Relaxed structures from a DFT study of interstitial C at the threading mixed (a+c) dislocation in AlN (P63mc)

They can include metastable forms and reference structures, such as a clean host or a free molecule. Learned potentials proposed many of the starting structures, and made any amorphous part.

The defect in the dipole's cell (Al336CN336), relaxed in r2SCAN:
673
Lattice="18.421 -18.8895 1.8583 18.7425 18.8895 -2.6399 0 0 9.9566" pbc="T T T"
N 13.556 11.755 -1.661
N 22.885 11.661 -1.54
Al 27.482 7.246 -1.412
N 16.705 11.737 -1.44
N 19.823 11.7 -1.408
Al 25.931 9.861 -1.27
N 21.551 14.379 -1.263
N 15.344 14.485 -1.263
N 18.471 14.42 -1.206
Al 26.064 4.588 -1.054
Al 24.429 7.216 -1.084
Al 13.5 9.913 -1.124
Al 15.114 7.189 -0.988
Al 22.868 9.877 -0.996
Al 24.453 12.524 -1.015
Al 23.035 4.524 -0.851
Al 18.258 7.213 -0.877
Al 21.363 7.206 -0.91
Al 16.653 9.915 -0.919
Al 19.781 9.897 -0.879
Al 15.143 12.642 -0.875
N 17.307 17.15 -0.915
N 20.386 17.098 -0.947
Al 27.893 2.039 -0.782
Al 16.838 4.508 -0.796
Al 19.959 4.519 -0.773
Al 18.293 12.6 -0.764
Al 21.397 12.572 -0.808
Al 31.409 1.26 -0.654
Al 24.849 1.854 -0.697
Al 29.593 -0.499 -0.564
Al 34.501 1.009 -0.615
Al 18.685 1.817 -0.586
Al 21.772 1.821 -0.618
Al 16.962 15.33 -0.534
Al 20.065 15.285 -0.547
Al 26.678 -0.809 -0.445
N 31.876 4.697 -0.299
Al 18.901 18.012 -0.241
Al 9.44 0.443 -0.064
Al 33.414 3.724 -0.087
N 30.398 -4.358 -0.048
N 7.093 4.401 -0.009
Al 28.692 -3.495 0.06
Al 6.55 0.771 0.066
Al 3.493 0.866 0.079
Al 13.18 -3.684 0.234
N 28.972 4.661 0.324
N 8.833 7.077 0.303
Al 5.427 3.53 0.397
N 10.375 4.251 0.485
N 27.432 7.261 0.468
N 10.4 9.877 0.452
Al 30.354 -6.181 0.555
N 8.713 -4.665 0.634
Al 8.618 3.419 0.608
N 25.89 9.888 0.615
Al 11.765 -6.37 0.708
Al 30.547 3.909 0.725
Al 7.191 6.192 0.703
N 11.965 7.094 0.66
N 7.166 -7.271 0.792
N 26.049 4.568 0.826
N 24.408 7.219 0.803
N 13.513 9.925 0.789
Al 29.012 6.417 0.887
N 15.126 7.183 0.923
N 22.841 9.894 0.896
N 24.401 12.563 0.873
Al 10.252 -9.014 0.975
Al 10.268 -3.873 0.997
N 32.648 -1.584 0.961
N 13.681 4.398 0.968
N 23.042 4.514 1.041
Al 10.361 6.104 1.047
N 18.265 7.212 1.026
N 21.36 7.206 0.986
Al 27.466 9.016 1.04
N 16.654 9.93 0.989
N 19.769 9.91 1.021
N 15.131 12.672 1.033
Al 32.263 -3.409 1.143
N 27.935 1.964 1.099
N 16.857 4.49 1.111
N 19.974 4.508 1.127
N 18.268 12.624 1.14
N 21.359 12.6 1.088
Al 8.739 -6.413 1.203
N 5.814 -4.575 1.173
N 31.433 1.373 1.241
N 24.869 1.83 1.201
Al 11.932 8.946 1.208
N 29.563 -0.544 1.31
N 34.505 1.04 1.287
N 12.503 1.601 1.332
N 15.609 1.756 1.312
N 18.705 1.799 1.316
N 21.792 1.805 1.282
Al 25.977 6.355 1.303
N 26.666 -0.833 1.449
Al 27.62 3.756 1.382
Al 13.558 6.244 1.425
Al 24.401 8.992 1.372
Al 13.501 11.765 1.388
N 19.999 15.321 1.354
N 16.877 15.36 1.369
N 7.79 -1.972 1.506
N 20.527 -0.907 1.515
N 23.606 -0.897 1.484
Al 12.162 3.428 1.544
Al 22.924 6.311 1.54
Al 15.074 9.012 1.477
Al 22.899 11.657 1.549
N 4.72 -1.838 1.619
N 11.321 -1.338 1.636
N 14.356 -1 1.633
N 17.443 -0.921 1.561
Al 34.267 -0.792 1.648
Al 24.613 3.639 1.626
Al 16.715 6.309 1.604
Al 19.836 6.314 1.637
Al 18.213 9.017 1.598
Al 21.324 8.995 1.56
Al 16.671 11.735 1.637
N 22.323 -14.39 1.718
N 19.21 -14.332 1.736
Al 7.376 -3.752 1.734
N 19.246 -3.614 1.742
N 22.342 -3.617 1.705
N 25.461 -3.595 1.724
Al 15.325 3.575 1.719
Al 21.549 3.614 1.743
Al 19.813 11.693 1.671
N 18.846 18.055 1.655
Al 31.318 -0.517 1.771
N 9.412 0.475 1.799
Al 26.471 1.002 1.841
Al 18.453 3.611 1.772
N 33.39 3.793 1.781
Al 21.527 14.358 1.821
Al 15.203 14.473 1.773
N 16.157 -14.257 1.894
N 20.934 -11.685 1.873
N 24.079 -11.744 1.93
N 22.551 -9.022 1.925
N 20.943 -6.316 1.863
N 24.066 -6.325 1.889
N 16.177 -3.635 1.86
Al 23.374 0.921 1.913
Al 29.575 1.379 1.883
Al 18.419 14.397 1.866
Al 18.841 -17.972 1.97
N 17.839 -11.637 1.975
N 19.434 -8.988 1.955
N 25.693 -9.041 2.043
N 17.846 -6.306 1.956
Al 4.386 -3.646 1.994
N 28.635 -3.486 1.981
N 6.557 0.811 1.955
Al 14.13 0.828 2.01
N 3.509 0.893 1.977
Al 17.201 0.895 1.985
Al 20.285 0.906 1.961
Al 33.043 2.01 2.038
N 16.345 -8.974 2.13
N 27.208 -6.287 2.051
N 13.153 -3.761 2.101
Al 25.192 -1.764 2.138
Al 28.282 -1.618 2.126
Al 20.352 17.074 2.127
Al 20.731 -15.295 2.225
N 14.771 -11.597 2.248
N 14.78 -6.339 2.183
Al 19.022 -1.803 2.196
Al 22.103 -1.799 2.156
Al 11.172 0.514 2.182
Al 17.27 17.129 2.153
Al 17.666 -15.246 2.308
Al 15.951 -1.826 2.279
Al 9.486 -1.499 2.342
Al 6.338 -1.024 2.29
N 5.449 3.564 2.304
Al 22.473 -12.62 2.427
N 13.267 -8.967 2.449
Al 17.743 -4.505 2.446
Al 20.815 -4.506 2.359
Al 23.923 -4.499 2.358
Al 27.053 -4.443 2.449
Al 12.903 -1.971 2.396
Al 3.237 -0.927 2.354
Al 19.375 -12.576 2.455
Al 20.985 -9.901 2.508
Al 24.103 -9.939 2.548
Al 19.408 -7.197 2.517
Al 22.508 -7.213 2.478
N 30.381 -6.171 2.477
N 8.634 3.425 2.5
N 30.42 3.725 2.491
Al 16.32 -12.525 2.646
Al 17.903 -9.873 2.618
Al 25.64 -7.211 2.576
N 11.713 -6.34 2.587
N 7.216 6.207 2.612
N 11.724 -11.588 2.667
Al 27.237 -9.975 2.746
Al 16.347 -7.198 2.69
Al 14.72 -4.551 2.652
Al 8.19 1.582 2.658
Al 5.107 1.736 2.668
Al 2.026 1.802 2.676
Al 28.78 -7.168 2.847
N 10.14 -3.659 2.769
Al 31.965 4.617 2.811
N 28.958 6.374 2.766
N 8.834 8.892 2.802
Al 14.841 -9.846 2.88
N 10.202 -8.99 2.856
N 27.42 8.99 2.923
Al 13.298 -12.466 3.041
Al 13.296 -7.203 3.01
N 32.08 -3.463 3.038
N 10.415 6.103 2.97
N 8.683 -6.359 3.082
Al 11.701 -4.552 3.102
Al 30.361 -4.348 3.066
Al 7.094 4.361 3.054
N 11.967 8.931 3.124
N 27.525 3.689 3.246
N 25.925 6.325 3.189
Al 11.786 -9.845 3.265
N 13.587 6.228 3.335
N 24.363 8.976 3.26
N 13.516 11.775 3.299
N 12.143 3.437 3.437
Al 29.097 4.628 3.444
N 22.884 6.289 3.435
Al 8.798 7.058 3.365
N 15.093 9.011 3.385
N 22.881 11.663 3.439
Al 10.259 -7.243 3.45
N 34.214 -0.759 3.536
N 24.549 3.602 3.517
N 16.712 6.296 3.508
N 19.811 6.299 3.537
N 18.207 9.022 3.501
N 21.303 8.99 3.457
Al 10.354 9.851 3.521
N 16.669 11.773 3.547
N 7.274 -3.666 3.6
N 31.287 -0.524 3.643
N 15.304 3.554 3.625
N 21.501 3.583 3.642
Al 10.416 4.277 3.569
Al 27.484 7.244 3.566
N 19.811 11.709 3.571
N 26.417 0.971 3.743
N 18.42 3.586 3.676
Al 11.947 7.1 3.722
Al 25.931 9.861 3.708
N 21.541 14.381 3.715
N 15.191 14.587 3.702
Al 8.829 -4.624 3.752
N 23.323 0.885 3.815
N 29.521 1.328 3.766
Al 13.494 9.921 3.842
N 18.437 14.434 3.768
N 18.854 -17.947 3.87
Al 7.212 -7.253 3.891
N 4.312 -3.6 3.886
N 14.103 0.794 3.905
N 17.165 0.861 3.885
N 20.24 0.873 3.862
N 33.026 2.059 3.916
Al 26.064 4.592 3.921
Al 24.428 7.217 3.894
N 25.147 -1.797 4.045
N 28.219 -1.632 4.011
Al 13.657 4.44 4.029
Al 15.112 7.194 3.987
Al 22.866 9.879 3.982
Al 24.451 12.524 3.963
N 20.382 17.102 4.028
N 20.746 -15.27 4.127
N 18.978 -1.836 4.096
N 22.059 -1.832 4.058
Al 32.62 -1.633 4.062
N 11.152 0.545 4.057
Al 23.032 4.528 4.126
Al 18.254 7.219 4.099
Al 21.361 7.209 4.068
Al 16.639 9.935 4.056
Al 19.775 9.903 4.098
Al 15.089 12.706 4.093
N 17.303 17.18 4.058
N 17.669 -15.22 4.202
N 15.909 -1.865 4.175
N 9.427 -1.391 4.245
N 6.278 -0.969 4.193
Al 27.886 2.045 4.183
Al 16.837 4.511 4.181
Al 19.957 4.522 4.205
Al 18.278 12.613 4.215
Al 21.392 12.575 4.17
N 22.483 -12.599 4.33
Al 5.823 -4.597 4.271
N 17.697 -4.534 4.34
N 20.775 -4.53 4.26
N 23.878 -4.524 4.269
N 26.959 -4.481 4.342
N 12.882 -2.026 4.274
N 3.178 -0.88 4.254
Al 31.39 1.271 4.291
Al 24.838 1.864 4.28
N 19.373 -12.558 4.352
N 20.978 -9.895 4.408
N 19.381 -7.207 4.414
N 22.495 -7.223 4.382
Al 29.565 -0.472 4.442
Al 34.482 0.995 4.356
Al 12.503 1.667 4.402
Al 15.592 1.787 4.387
Al 18.682 1.818 4.392
Al 21.766 1.823 4.36
Al 20.053 15.29 4.427
Al 16.927 15.363 4.427
N 16.302 -12.504 4.531
N 17.88 -9.867 4.51
N 24.111 -9.935 4.456
N 25.644 -7.227 4.489
N 14.657 -4.586 4.536
Al 26.622 -0.766 4.537
N 8.139 1.647 4.55
Al 17.372 -17.031 4.593
N 16.303 -7.212 4.579
Al 7.736 -2.047 4.606
Al 17.425 -0.896 4.639
Al 20.503 -0.888 4.593
Al 23.577 -0.873 4.563
N 1.98 1.845 4.575
N 5.065 1.784 4.567
Al 4.686 -1.87 4.697
Al 11.291 -1.218 4.732
Al 14.341 -0.957 4.71
N 31.874 4.684 4.675
Al 18.906 18.02 4.737
Al 19.246 -14.368 4.819
Al 22.343 -14.42 4.793
N 14.802 -9.853 4.766
N 28.779 -7.238 4.758
Al 19.228 -3.596 4.822
Al 22.307 -3.598 4.784
Al 25.387 -3.562 4.816
Al 28.387 -3.391 4.785
N 13.253 -12.489 4.918
N 13.238 -7.23 4.894
Al 20.933 -6.304 4.94
N 29.953 -4.512 4.919
Al 16.174 -3.609 4.946
Al 9.438 0.443 4.915
Al 33.414 3.715 4.891
Al 16.214 -14.302 4.984
Al 24.073 -11.757 4.999
Al 20.948 -11.698 4.952
Al 19.444 -8.987 5.037
Al 22.545 -9.02 5
Al 17.851 -6.294 5.04
Al 24.044 -6.31 4.96
N 11.617 -4.631 4.971
Al 6.547 0.771 5.044
N 7.093 4.402 4.97
Al 17.872 -11.654 5.062
N 11.74 -9.869 5.146
Al 25.671 -9.043 5.112
Al 27.179 -6.265 5.115
Al 3.488 0.865 5.057
Al 16.372 -8.973 5.219
Al 13.178 -3.684 5.213
Al 14.826 -11.621 5.343
N 10.201 -7.274 5.33
Al 14.801 -6.319 5.278
N 28.998 4.645 5.305
N 8.833 7.076 5.283
Al 5.426 3.53 5.375
N 27.439 7.255 5.445
N 10.403 9.871 5.44
Al 13.311 -8.979 5.543
N 10.375 4.25 5.463
Al 30.271 -6.265 5.556
N 8.711 -4.666 5.612
Al 8.617 3.419 5.587
N 11.967 7.087 5.639
N 25.893 9.885 5.593
Al 11.765 -6.37 5.686
Al 30.568 3.855 5.714
Al 7.191 6.193 5.683
Al 11.787 -11.617 5.766
N 7.164 -7.271 5.771
N 26.048 4.574 5.801
N 24.409 7.219 5.781
N 13.539 9.891 5.76
N 13.681 4.395 5.946
Al 29.022 6.405 5.86
N 15.132 7.172 5.9
N 22.844 9.893 5.874
N 24.405 12.561 5.85
Al 10.253 -9.016 5.954
Al 10.267 -3.875 5.975
N 32.694 -1.437 5.964
N 23.042 4.515 6.019
Al 10.362 6.102 6.026
N 18.267 7.209 6.003
N 21.361 7.205 5.964
Al 27.469 9.012 6.017
N 16.659 9.924 5.964
N 19.773 9.908 5.998
N 15.149 12.686 6.009
N 27.928 1.986 6.067
N 16.858 4.487 6.089
N 19.974 4.507 6.105
N 18.281 12.625 6.118
N 21.365 12.599 6.066
Al 8.738 -6.414 6.181
N 5.81 -4.574 6.152
C 30.209 -3.668 6.191
N 31.411 1.479 6.184
N 24.865 1.837 6.18
Al 11.941 8.938 6.183
Al 32.207 -3.177 6.348
N 29.55 -0.421 6.306
N 34.509 1.087 6.264
N 12.503 1.6 6.31
N 15.61 1.755 6.291
N 18.706 1.798 6.295
N 21.791 1.804 6.261
Al 25.979 6.358 6.281
Al 24.403 8.991 6.35
N 20.029 15.324 6.328
N 16.969 15.375 6.334
N 26.654 -0.8 6.428
Al 27.621 3.769 6.353
Al 13.56 6.239 6.404
Al 13.549 11.699 6.382
N 17.326 -16.989 6.489
N 7.789 -1.972 6.484
N 17.444 -0.922 6.54
N 20.529 -0.908 6.494
N 23.609 -0.896 6.463
Al 12.162 3.426 6.523
Al 22.925 6.312 6.519
Al 15.087 8.993 6.458
Al 21.327 8.993 6.538
Al 22.903 11.655 6.527
N 28.652 -3.329 6.639
N 4.718 -1.837 6.597
N 11.321 -1.338 6.614
N 14.356 -1.001 6.612
Al 24.613 3.644 6.605
Al 16.719 6.303 6.583
Al 19.838 6.312 6.614
Al 18.219 9.012 6.574
Al 16.689 11.724 6.606
Al 19.822 11.688 6.649
N 18.869 18.061 6.635
N 22.322 -14.39 6.697
N 19.207 -14.334 6.714
Al 7.374 -3.752 6.711
N 19.25 -3.615 6.722
N 22.356 -3.617 6.689
N 25.508 -3.583 6.73
Al 34.3 -0.73 6.65
Al 31.309 -0.438 6.734
Al 15.326 3.573 6.697
Al 21.55 3.614 6.721
N 20.947 -6.316 6.841
N 16.178 -3.636 6.839
N 9.412 0.475 6.777
Al 26.473 1.026 6.826
Al 18.454 3.61 6.751
N 33.386 3.817 6.765
Al 18.47 14.396 6.843
Al 21.545 14.357 6.798
Al 15.375 14.47 6.788
Al 18.832 -17.975 6.947
N 16.154 -14.262 6.869
N 20.935 -11.684 6.852
N 24.081 -11.74 6.909
N 19.434 -8.988 6.933
N 22.555 -9.018 6.904
N 17.848 -6.307 6.934
N 24.079 -6.318 6.866
N 6.557 0.812 6.933
Al 20.286 0.906 6.94
Al 23.376 0.923 6.892
Al 29.572 1.452 6.888
N 17.838 -11.639 6.953
N 25.702 -9.032 7.024
N 27.254 -6.26 7.032
Al 4.381 -3.645 6.971
Al 14.13 0.827 6.988
N 3.509 0.895 6.955
Al 17.202 0.894 6.964
Al 33.04 2.04 7.024
N 16.345 -8.975 7.108
N 13.154 -3.761 7.079
Al 22.109 -1.798 7.138
Al 25.204 -1.749 7.128
Al 28.303 -1.541 7.069
Al 17.305 17.132 7.137
Al 20.369 17.074 7.107
Al 20.729 -15.296 7.203
N 14.769 -11.601 7.228
N 14.781 -6.34 7.162
Al 19.024 -1.803 7.176
Al 11.172 0.514 7.16
Al 17.662 -15.251 7.284
Al 20.824 -4.505 7.339
Al 23.954 -4.494 7.344
Al 15.952 -1.827 7.257
Al 9.486 -1.499 7.32
Al 6.338 -1.023 7.268
Al 3.237 -0.925 7.332
N 5.449 3.566 7.282
Al 19.375 -12.577 7.433
Al 22.473 -12.619 7.405
N 13.268 -8.968 7.426
Al 17.746 -4.505 7.425
Al 27.179 -4.405 7.431
Al 12.903 -1.972 7.374
Al 20.987 -9.9 7.486
Al 24.108 -9.932 7.526
Al 19.411 -7.196 7.495
Al 22.517 -7.208 7.455
Al 25.665 -7.192 7.546
N 30.443 -6.293 7.489
N 8.633 3.427 7.478
N 30.408 3.729 7.491
Al 16.319 -12.528 7.624
N 11.728 -11.59 7.644
Al 17.904 -9.874 7.596
N 11.714 -6.34 7.565
Al 14.722 -4.551 7.63
Al 8.19 1.583 7.637
Al 5.108 1.738 7.646
N 7.219 6.212 7.591
Al 27.24 -9.974 7.729
Al 16.348 -7.199 7.668
N 10.142 -3.659 7.746
Al 2.028 1.805 7.655
N 28.954 6.377 7.742
N 10.204 -8.992 7.834
Al 31.953 4.63 7.794
N 8.846 8.909 7.785
Al 14.841 -9.849 7.858
Al 28.813 -7.179 7.86
N 10.417 6.106 7.948
N 27.419 8.99 7.901
Al 13.296 -12.478 8.017
Al 13.296 -7.204 7.988
Al 7.096 4.364 8.033
N 8.685 -6.361 8.06
Al 11.702 -4.552 8.08
Al 30.769 -4.471 8.062
N 11.976 8.935 8.099
Al 11.788 -9.848 8.243
N 32.372 -3.347 8.195
N 27.521 3.681 8.223
N 25.925 6.322 8.168
N 24.365 8.974 8.239
N 13.587 6.227 8.314
Al 8.803 7.066 8.344
Al 10.261 -7.245 8.428
N 12.143 3.437 8.415
Al 29.081 4.637 8.421
N 22.885 6.286 8.413
N 15.099 9.002 8.369
N 21.307 8.986 8.435
N 34.268 -0.723 8.536
N 24.551 3.597 8.498
Al 10.417 4.279 8.548
N 16.714 6.292 8.488
N 19.814 6.295 8.515
N 18.217 9.01 8.478
Al 10.375 9.872 8.501
N 7.278 -3.667 8.577
N 31.327 -0.505 8.604
N 15.304 3.553 8.603
N 21.504 3.581 8.62
Al 8.832 -4.625 8.729
N 26.436 0.955 8.73
N 18.421 3.584 8.655
Al 11.948 7.103 8.7
N 18.853 -17.939 8.849
N 20.244 0.872 8.841
N 23.33 0.881 8.793
N 29.54 1.335 8.778
Al 7.215 -7.256 8.868
N 4.323 -3.6 8.863
N 14.103 0.793 8.884
N 17.167 0.861 8.863
N 33.03 2.07 8.906
N 22.073 -1.832 9.038
N 25.174 -1.798 9.027
N 28.28 -1.709 8.981
Al 32.679 -1.615 9.015
N 11.153 0.545 9.035
Al 13.657 4.44 9.007
N 20.747 -15.267 9.105
N 18.983 -1.836 9.074
N 17.67 -15.207 9.179
Al 5.83 -4.599 9.249
N 20.793 -4.528 9.238
N 23.931 -4.52 9.247
N 15.911 -1.865 9.153
N 9.429 -1.392 9.223
N 6.283 -0.969 9.171
N 3.188 -0.879 9.232
N 19.374 -12.553 9.329
N 22.485 -12.596 9.308
N 17.703 -4.533 9.318
N 12.883 -2.026 9.253
N 20.981 -9.892 9.386
N 24.117 -9.929 9.434
N 19.386 -7.204 9.391
N 22.505 -7.217 9.36
N 27.156 -4.445 9.361
Al 12.504 1.667 9.38
Al 15.593 1.786 9.365
N 16.303 -12.497 9.51
N 17.882 -9.864 9.488
N 25.665 -7.212 9.459
N 14.66 -4.586 9.514
Al 23.595 -0.877 9.542
N 8.14 1.647 9.528
N 5.068 1.784 9.545
Al 17.378 -17.012 9.574
N 16.305 -7.21 9.557
Al 7.739 -2.048 9.584
Al 17.428 -0.897 9.617
Al 20.511 -0.89 9.571
N 1.987 1.847 9.554
N 14.802 -9.85 9.744
Al 4.694 -1.87 9.675
Al 11.293 -1.218 9.71
Al 14.343 -0.957 9.688
Al 19.248 -14.362 9.797
Al 22.344 -14.418 9.771
N 28.825 -7.183 9.766
Al 19.238 -3.596 9.799
Al 22.334 -3.599 9.758
Al 25.472 -3.564 9.776
N 13.248 -12.483 9.896
Al 20.949 -11.695 9.93
N 13.239 -7.229 9.872
Al 20.939 -6.303 9.918
Al 24.057 -6.307 9.938
N 11.618 -4.63 9.948
Al 16.178 -3.609 9.923
Al 16.214 -14.292 9.965
Al 24.075 -11.753 9.977
Al 17.874 -11.65 10.04
Al 19.446 -8.985 10.015
Al 22.548 -9.016 9.978
Al 17.853 -6.293 10.018
N 11.739 -9.867 10.125
Al 25.677 -9.035 10.089
Al 27.2 -6.265 10.1
Al 16.373 -8.972 10.197
Al 14.824 -11.618 10.32
N 10.202 -7.273 10.308
Al 14.802 -6.319 10.256
Al 13.311 -8.978 10.521
Al 11.783 -11.613 10.744
N 17.338 -16.976 11.471
